First-principles data

crystal  symmetry  system  theory  remark  result
beta-Si3N4  P63/m  C on Si's site next to Ge on Si's site, charge +1, spin 1/2, about C1 symmetry  PBEsol on HSE06 geometries  -  sum of C atomic spin populations 0.00 electrons; sum of Ge atomic spin populations 0.00 electrons; sum of N atomic spin populations 0.97 electrons; sum of Si atomic spin populations 0.03 electrons
4H-CSi  -  Cl-P pair (ClC–PC), 4H polytype, charge -1, spin 1/2, on the hexagonal site of C and the quasi-cubic site of C, about C1 symmetry  r2SCAN on HSE06 geometries  probably depends on the cell's size  sum of C atomic spin populations 0.28 electrons; sum of Cl atomic spin populations 0.02 electrons; sum of P atomic spin populations 0.00 electrons; sum of Si atomic spin populations 0.70 electrons
beta-Ga2O3  No. 12  C-Ge pair (CO–GeGa), charge 0, spin 1/2, on the Ga site with 4 O at a mean 1.84 Å and the O site with 3 Ga at a mean 1.87 Å, about C1 symmetry  r2SCAN on HSE06 geometries  -  sum of C atomic spin populations 0.81 electrons; sum of Ga atomic spin populations 0.00 electrons; sum of Ge atomic spin populations 0.02 electrons; sum of O atomic spin populations 0.17 electrons
C  No. 227  Mg-H pair (Mg_{C}–H_{i}), charge 0, spin 1/2, about Cs symmetry  HSE06  -  sum of C atomic spin populations 0.94 electrons; sum of H atomic spin populations 0.01 electrons; sum of Mg atomic spin populations 0.05 electrons